TaNb2W3 (P2/m) by TM => DOS within ~0.4 eV of E_F 0.780 states/eV per atom
Sc3In2P2N3 (C2/m) by HSE06 => DOS within ~0.4 eV of E_F 0.135 states/eV per atom
strontium silver tin phosphide (Sr3Ag2Sn2P4) (P-3m1) by rMS-RPBEl => DOS within ~0.4 eV of E_F 0.262 states/eV per atom
GaBAsSb (P3m1) by MS-PBEl (remark: doubtful: the cell isn't fully relaxed) => DOS within ~0.4 eV of E_F 0.148 states/eV per atom
hafnium titanium molybdenum nitride (HfTi4MoN6) (P4/mmm) by LDA => DOS within ~0.4 eV of E_F 0.484 states/eV per atom
tungsten dioxide (Fm-3m) by PBEsol => DOS within ~0.4 eV of E_F 1.229 states/eV per atom
V3Ge2Sn (P3m1) by r²SCAN (remark: doubtful) => DOS within ~0.4 eV of E_F 0.658 states/eV per atom, spin polarisation near the Fermi level 30.28 %, highest spin moment of any atom 2.916 Bohr magnetons
NiPdIn4 (P4/mmm) by HSE06 (remark: doubtful) => DOS within ~0.4 eV of E_F 0.308 states/eV per atom
Ag-Pd-Pt compound AgPd2Pt5 (Amm2) by PBEsol => DOS within ~0.4 eV of E_F 1.365 states/eV per atom, Voigt–Reuss–Hill shear modulus 62.58 GPa, isotropic Young's modulus in the Voigt–Reuss–Hill (VRH) scheme 172.7 GPa, highest zone-center phonon frequency of the computed cell 220.3 cm^-1, ΔE_mix vs. Amm2 Ag3Pt5 and Amm2 Pd3Pt5 -6.710 meV/atom, ν (Hill average) 0.380
TaTiN2 (P31m) by LDA (VWN) => DOS within ~0.4 eV of E_F 0.422 states/eV per atom
KS8 (I-4m2) by r2SCAN+D4 => DOS within ~0.4 eV of E_F 0.370 states/eV per atom
Ni-Cu-Ag compound Ni9Cu2Ag (C2/m) by r²SCAN => DOS within ~0.4 eV of E_F 1.018 states/eV per atom, spin polarisation near the Fermi level -70.76 %, highest zone-center phonon frequency of the computed cell 287.4 cm^-1, highest spin moment of any atom 0.822 Bohr magnetons, ΔE_mix vs. R-3m Ni3Cu and R-3m Ni3Ag 6.078 meV/atom
strontium magnesium oxide (Sr3MgO) (Pm-3m) by HSE06 => DOS within ~0.4 eV of E_F 0.534 states/eV per atom, highest zone-center phonon frequency of the computed cell 197.1 cm^-1
Pt8B3C (P4/mmm) by WC => DOS within ~0.4 eV of E_F 0.333 states/eV per atom
Cu-Ni-Sn compound Cu3Ni3Sn2 (Fmmm) by MS2 => DOS within ~0.4 eV of E_F 0.500 states/eV per atom
Rh-Pt-Ni-Cu compound RhPtNi2Cu4 (Fmm2) by r2SCAN-L => DOS within ~0.4 eV of E_F 0.959 states/eV per atom, spin polarisation near the Fermi level -29.59 %, highest spin moment of any atom 0.563 Bohr magnetons
Y4Rh4PbSi3 (I4mm) by PBEsol => DOS within ~0.4 eV of E_F 0.694 states/eV per atom
TiSi4TaC6 (P3m1), -1.2% biaxial strain in the (10-10) plane by PBEsol (remark: doubtful: the average over energy may be far from the value at the Fermi level itself, and can even change the other way) => DOS within ~0.4 eV of E_F 0.170 states/eV per atom
Ta-Nb-V-Mn compound Ta2NbV3Mn6 (Cmmm), +3% biaxial strain in the (010) plane by PBEsol => DOS within ~0.4 eV of E_F 0.576 states/eV per atom, E(ε) − E(0) 25.19 meV/atom, average in-plane normal stress (+ tensile, − compressive) 10.07 GPa
Pt-Al compound PtAl (Pnma) by PBEsol => DOS within ~0.4 eV of E_F 0.306 states/eV per atom, highest zone-center phonon frequency of the computed cell 322.2 cm^-1
Mg-La compound MgLa2 (P4/mmm) by LDA => DOS within ~0.4 eV of E_F 1.177 states/eV per atom
Hf4Sn2Bi3Sb3 (Fmm2) by LDA => DOS within ~0.4 eV of E_F 0.404 states/eV per atom
hafnium platinum silicide (HfPt6Si4) (P-6m2) by optB88-vdW => DOS within ~0.4 eV of E_F 0.315 states/eV per atom
tantalum zirconium nitride (Ta2ZrN3) (Ima2) by revTPSS => DOS within ~0.4 eV of E_F 0.247 states/eV per atom
PbCdGeO4 (Pmc2_1), -0.8% biaxial strain in the (100) plane by LDA => DOS within ~0.4 eV of E_F 0.133 states/eV per atom
Si13C (I-4m2) by PBEsol => DOS within ~0.4 eV of E_F 0.070 states/eV per atom, Voigt–Reuss–Hill shear modulus 62.56 GPa, isotropic Young's modulus in the Voigt–Reuss–Hill (VRH) scheme 155.6 GPa, elastic constant C11 185.5 GPa, elastic constant C12 49.09 GPa, elastic constant C13 68.40 GPa
Sc-Co-Ir compound Sc8CoIr (P-1) by r2SCAN+rVV10 => DOS within ~0.4 eV of E_F 1.045 states/eV per atom, ΔE_mix vs. I4/m Sc4Co and I4/m Sc4Ir -1.734 meV/atom
CuZnPt2Ba4Sb4 (Imm2) by PBEsol => DOS within ~0.4 eV of E_F 0.265 states/eV per atom, highest zone-center phonon frequency of the computed cell 185.3 cm^-1
Ir-Cu-Pd compound Ir4CuPd5 (P2/m) by r²SCAN => DOS within ~0.4 eV of E_F 1.042 states/eV per atom, highest zone-center phonon frequency of the computed cell 244.2 cm^-1, ΔE_mix vs. R-3m Ir2Pd3 and R-3m Ir2Cu3 -18.42 meV/atom
tantalum molybdenum vanadium sulfide (Ta2MoVS8) (Pmm2) by r2SCAN+rVV10 => DOS within ~0.4 eV of E_F 0.317 states/eV per atom, spin polarisation near the Fermi level -11.47 %, highest spin moment of any atom 1.363 Bohr magnetons
Hf-Sn compound HfSn2 (I4/mcm) by PBEsol => DOS within ~0.4 eV of E_F 0.630 states/eV per atom
AlB2 (P6/mmm) by r²SCAN => DOS within ~0.4 eV of E_F 0.117 states/eV per atom, polarization-averaged intraband plasma energy 9.175 eV, basal-plane Drude plasma energy ħω_p 8.452 eV, ω_p ∥ c 10.47 eV, bulk resistivity × MFP, directional mean 9.198 10⁻¹⁶ Ω m², resistivity–mean free path product in the basal plane 11.13 10⁻¹⁶ Ω m²